formula	space group	method	mean atomic volume [Å^3/atom]
YScO3	R3c	CAM-B3LYP	12.9